Computed values

formula & symmetry & functional & bulk modulus B [GPa] \\
\hline
Ni3ZnB2 & C2/m & DFT-r2SCAN & 216 \\
Ta2Si & Pnma & r2SCAN+rVV10 & 225 \\
Zr4CuZn & P4/mcc, no. 124 & DFT-r2SCAN & 109 \\
MgHf3O & Cmcm, no. 63 & DFT-r2SCAN & 118 \\
Tl5Cd2Te5 & C2/m, no. 12 & r2SCAN+rVV10 & 27 \\
K2Ag5In4 & Fmmm, no. 69 & DFT-r2SCAN & 38 \\
Sc2ZrTe4 & C2/m & r2SCAN+rVV10 & 55 \\
ordered GaAs0.25P0.75 & Amm2, no. 38 & r2SCAN+rVV10 & 86 \\
Ag2ZnSiO4 & Pc & r2SCAN+rVV10 & 115 \\
MgCoZn & Imma, no. 74 & DFT-r2SCAN & 96 \\
CaPbTe2 & R-3m & DFT-r2SCAN & 41 \\
CaMg2Ga2Sn2 & Immm, no. 71 & DFT-r2SCAN & 50 \\